Computed values

crystal, symmetry, method, result
AuSeO₄, P1̄, r2SCAN+rVV10, high-frequency edge of the phonon DOS 955 cm⁻¹; maximum ωLO(Γ) 955 cm⁻¹
Al₅As₃Se₃, Pmm2, r2SCAN, high-frequency edge of the phonon DOS 433 cm⁻¹; maximum ωLO(Γ) 430 cm⁻¹; centroid of the phonon DOS 226 cm⁻¹; θD (from mean phonon frequency) 434 K; maximum phonon gap 62 cm⁻¹; zero-point vibrational energy (ZPVE) 42.1 meV per atom
SnS₂, R3̄m, r2SCAN+rVV10, high-frequency edge of the phonon DOS 362 cm⁻¹; centroid of the phonon DOS 211 cm⁻¹; θD (from mean phonon frequency) 405 K; maximum phonon gap 11 cm⁻¹; zero-point vibrational energy (ZPVE) 39.3 meV per atom; cV(298 K) 0.371 J/g·K
Ba4Te3S, Pmmm, r2SCAN+rVV10, high-frequency edge of the phonon DOS 196 cm⁻¹; maximum ωLO(Γ) 195 cm⁻¹; centroid of the phonon DOS 91 cm⁻¹; θD (from mean phonon frequency) 174 K; maximum phonon gap 0 cm⁻¹; zero-point vibrational energy (ZPVE) 16.9 meV per atom